DFT-LDA run on Au4CoCuSn2 (I4mm) (remark: doubtful: the cell and its end members may not have kept one structure) finished: excess enthalpy over a mechanical mixture of P4mm Au2CuSn and P4mm Au2CoSn = 20.96 meV/atom